Computed values

Task: estimate the DFT (r2SCAN) result for Y2FeAuC (space group P4/mmm).
Answer: largest spin moment within a sphere 2.04 μB

Task: estimate the DFT (r2SCAN) result for tetragonal SrRh4In2Ge4 (space group #121).
Answer: elastic constant (C11) 220 GPa, elastic constant (C12) 52.7 GPa, elastic constant (C13) 93.0 GPa, elastic constant (C33) 209 GPa, elastic constant (C44) 75.7 GPa and elastic constant (C66) 53.5 GPa

Task: estimate the DFT (r2SCAN) result for tetragonal Ca2MgAg (space group #123).
Answer: mean Bader basin volume (Ca) 16.7 Å³, mean Bader basin volume (Mg) 40.0 Å³ and mean Bader basin volume (Ag) 38.9 Å³

Task: estimate the DFT (r2SCAN) result for rhombohedral RbMn4S8 (space group #166).
Answer: nearest neighbours (Mn–S) 2.34 Å and nearest neighbours (Rb–S) 3.40 Å

Task: estimate the DFT (r2SCAN) result for tetragonal MnCoZn2 (space group #139).
Answer: log moment slope with log volume 0.59 and hydrostatic bulk modulus 118 GPa

Task: estimate the DFT (r2SCAN) result for tetragonal La6AlBi (space group #123).
Answer: nearest neighbours (La–Al) 3.51 Å, nearest neighbours (La–La) 3.51 Å and nearest neighbours (La–Bi) 3.54 Å

Task: estimate the r2SCAN+rVV10 result for triclinic C18H33N3O5 (space group #1).
Answer: mean electron effective mass 7.70 m_e

Task: estimate the DFT (r2SCAN) result for SrSc4S6 (space group Cmcm).
Answer: states at the Fermi level 0.40 per eV per atom

Task: estimate the DFT (r2SCAN) result for trigonal CdRhIO6 (space group #163).
Answer: quadrupole coupling size (I) 116 MHz, highest NQR line (I) 34.8 MHz, field gradient Vzz (O) -13.8 ×10²¹ V/m², field gradient's asymmetry (O) 0.86, quadrupole coupling size (O) 8.52 MHz and highest NQR line (O) 2.31 MHz

Task: estimate the hybrid DFT (HSE06) result for KSF5 (space group Cc).
Answer: calculated band gap 7.24 eV

Q: What does DFT (r2SCAN) give for CoPtAl2 (space group P4/mmm)?
A: The states at the Fermi level is 0.27 per eV per atom.

Q: What does DFT (r2SCAN) give for hexagonal Ba5Ru2O10 (space group #194)?
A: The field gradient Vzz (Ru) is -1.78 ×10²¹ V/m², the field gradient's asymmetry (Ru) is 0.04, the quadrupole coupling size (Ru) is 19.8 MHz and the highest NQR line (Ru) is 5.93 MHz.

Task: estimate the r2SCAN+rVV10 result for triclinic C11H17FN8O3 (space group #2).
Answer: distance to the next valence band 0.00 eV

Task: estimate the r2SCAN+rVV10 result for tetragonal Tl5Se2Cl (space group #130).
Answer: distance to the next valence band 0.45 eV

Q: What does DFT (r2SCAN) give for cubic Cr2Ir (space group #227)?
A: The reflectance (450 nm) is 68 %, the reflectance (550 nm) is 67 %, the reflectance (633 nm) is 63 % and the reflectance (650 nm) is 64 %.

Task: estimate the r2SCAN+rVV10 result for FrCmSe2 (space group R-3m).
Answer: formation energy -1.90 eV/atom